{"formula": "amorphous Al2O3 with 7.2 OH per nm²", "case": "SiHCl3 adsorbed, 1.11 nm² cell", "xc": "optB88-vdW//r2SCAN+rVV10", "remark": "not checked against measurements; includes a surface proton's move; one patch of a glass that a learned potential made; the slab has a lower form", "molecular adsorption energy (negative if bound) [eV]": -1.01}
{"formula": "clean (0001) surface of ruthenium", "case": "(3-aminopropyl)triethoxysilane adsorbed, cell footprint 1.01 nm²", "xc": "r2SCAN+rVV10", "remark": "crowded by its periodic images", "molecular adsorption energy (negative if bound) [eV]": -2.63}
{"formula": "amorphous Ta2O5 surface with an OH density of 4.7 nm⁻²", "case": "MoCl5 adsorbed on a full inhibitor layer of aniline (bound by aniline + OH* → C6H6N* + H2O; 3.9 per nm²), less one molecule per cell,, cell footprint 1.27 nm²", "xc": "optB88-vdW//r2SCAN+rVV10", "remark": "not checked against measurements; one patch of a glass that a learned potential made; the adsorbed precursor is ionized, so this holds only at about one per cell; the slab has a lower form", "molecular adsorption energy (negative if bound) [eV]": -1.10}
{"formula": "amorphous SiO2 surface with an OH density of 4.1 nm⁻²", "case": "H2O adsorbed on a full inhibitor layer of 1,2,4-triazole (bound by triazole + OH* → C2H2N3* + H2O; 3.4 per nm²), cell footprint 1.45 nm²", "xc": "rev-vdW-DF2//r2SCAN+rVV10", "remark": "r2SCAN+rVV10 missed its lab check on layers' densities and losses; one patch of a glass that a learned potential made; the slab has a lower form", "molecular adsorption energy (negative if bound) [eV]": -0.62}
{"formula": "a-Si3N4 surface bearing 4.3 NH2 groups and 4.3 NH groups per nm²", "case": "dichlorobis(cyclopentadienyl)hafnium adsorbed on a full inhibitor layer of acetylacetone (enol) (bound by Hacac + NH2* → C5H7O2* + NH3; 3.4 per nm²), less one molecule per cell,, cell footprint 1.16 nm²", "xc": "rev-vdW-DF2//r2SCAN+rVV10", "remark": "not checked against measurements; one patch of a glass that a learned potential made; the slab has a lower form", "molecular adsorption energy (negative if bound) [eV]": -0.91}
{"formula": "bare W(110)", "case": "tetrakis(dimethylamido)molybdenum adsorbed on a full inhibitor layer of butanethiol (bound by BuSH → C4H9* + S* + ½ H2; 2.7 per nm²), 1.48 nm² cell", "xc": "rev-vdW-DF2//r2SCAN+rVV10", "remark": "not checked against measurements", "molecular adsorption energy (negative if bound) [eV]": -0.88}
{"formula": "Cu2O(100) with 5.6 bridging OH/nm² (model of native copper oxide)", "case": "tetrakis(dimethylamido)hafnium adsorbed on a full inhibitor layer of 3-hexyne (bound by hexyne + H* → C6H11*; 2.8 per nm²), less one molecule per cell,, cell footprint 1.43 nm²", "xc": "r2SCAN+rVV10", "remark": "not checked against measurements", "molecular adsorption energy (negative if bound) [eV]": -0.85}
{"formula": "TiN(100) (clean surface)", "case": "tricarbonyl(1,3-cyclohexadiene)ruthenium adsorbed, cell footprint 1.16 nm²", "xc": "optB88-vdW//r2SCAN+rVV10", "remark": "not checked against measurements", "molecular adsorption energy (negative if bound) [eV]": -1.34}
{"formula": "Si(100)-(2×1), with one H on each dimer atom", "case": "acetic acid adsorbed, 1.18 nm² cell", "xc": "HSE06-D3(BJ)//r2SCAN+rVV10", "remark": "not checked against measurements", "molecular adsorption energy (negative if bound) [eV]": -0.36}
{"formula": "clean (110) surface of molybdenum", "case": "chlorotrimethylsilane adsorbed, cell footprint 1.12 nm²", "xc": "RPBE//r2SCAN+rVV10", "remark": "not checked against measurements", "molecular adsorption energy (negative if bound) [eV]": 0.20}
{"formula": "clean (111) surface of copper", "case": "hydridodimethylaluminium adsorbed, cell footprint 0.88 nm²", "xc": "rev-vdW-DF2//r2SCAN+rVV10", "remark": "this method missed its lab check on desorption", "molecular adsorption energy (negative if bound) [eV]": -1.38}
{"formula": "amorphous HfO2 with 6.7 OH per nm²", "case": "HfCl4 adsorbed on a full inhibitor layer of methanesulfonic acid (bound by MeSO3H + OH* → CH3SO3* + H2O; 4.2 per nm²), less one molecule per cell,, 1.19 nm² cell", "xc": "ωB97M-V//r2SCAN+rVV10", "remark": "not checked against measurements; includes a rearrangement of the surface; one patch of a glass that a learned potential made; the reference layer relaxed to a lower form", "molecular adsorption energy (negative if bound) [eV]": -1.39}
{"formula": "amorphous InGaZnO4 surface with an OH density of 6.9 nm⁻²", "case": "MoO2Cl2 adsorbed, cell footprint 1.16 nm²", "xc": "optB88-vdW//r2SCAN+rVV10", "remark": "not checked against measurements; one patch of a glass that a learned potential made; the adsorbed molecule has a nearly broken bond; the slab has a lower form", "molecular adsorption energy (negative if bound) [eV]": -1.85}
{"formula": "bare WC(0001), ending in W", "case": "MoCl5 adsorbed on a full inhibitor layer of aniline (bound by aniline → C6H6N* + ½ H2; 3.4 per nm²), cell footprint 0.88 nm²", "xc": "r2SCAN+rVV10", "remark": "not checked against measurements; the adsorbed precursor is ionized, so this holds only at about one per cell", "molecular adsorption energy (negative if bound) [eV]": -2.51}